DFT results

[hybrid DFT (HSE06)] PdIn2 (Fm-3m), (111) surface, 18.3 Å film: E_vac − EF = 3.99 eV